Computed values

Q: What does r²SCAN give for MoMn2SnN in P4/mmm?
A: The N(E_F) with SOC is 0.54 per eV per atom.

Task: estimate the r²SCAN result for AuGe5Se4 in I4/mmm.
Answer: N(E_F) with SOC 0.21 per eV per atom

Task: estimate the r²SCAN result for AlIrPdTi in F-43m.
Answer: N(E_F) with SOC 0.59 per eV per atom

Q: What does r²SCAN give for Al5CaCuPt in Imm2?
A: The N(E_F) with SOC is 0.25 per eV per atom and the cohesive energy with SOC is 4.23 eV per atom.

Task: estimate the r²SCAN result for AgIr3La6 in P21/m.
Answer: N(E_F) with SOC 0.66 per eV per atom

Task: estimate the r²SCAN result for RhPt3B2 in C2/m.
Answer: N(E_F) with SOC 0.33 per eV per atom and cohesive energy with SOC 5.79 eV per atom

Q: What does r²SCAN give for Ir4Mg5Sn in C2/m?
A: The N(E_F) with SOC is 0.37 per eV per atom.

Task: estimate the r²SCAN+rVV10 result for Tl2GaSnSe4 in C2.
Answer: N(E_F) with SOC 0.18 per eV per atom

Q: What does r²SCAN give for Ga3IrSn2Y3 in P-62m?
A: The N(E_F) with SOC is 0.23 per eV per atom.

Task: estimate the r²SCAN result for Ge4Hf2Ti3 in P21/c.
Answer: N(E_F) with SOC 0.60 per eV per atom

Task: estimate the r²SCAN result for InPd4Pt4 in I4/mmm.
Answer: N(E_F) with SOC 0.94 per eV per atom

Task: estimate the r²SCAN result for Cu3Au2Al in Cmmm.
Answer: N(E_F) with SOC 0.29 per eV per atom

Task: estimate the r²SCAN result for Hf2MnIr in P4/mmm.
Answer: N(E_F) with SOC 0.22 per eV per atom and cohesive energy with SOC 6.02 eV per atom

Task: estimate the r²SCAN+rVV10 result for CrCsPuS3 in Cmcm.
Answer: N(E_F) with SOC 0.42 per eV per atom

Q: What does r²SCAN give for PtAg3Au4 in Immm?
A: The N(E_F) with SOC is 0.28 per eV per atom.

Q: What does r²SCAN give for In15MgSn4 in P4/mmm?
A: The N(E_F) with SOC is 0.45 per eV per atom.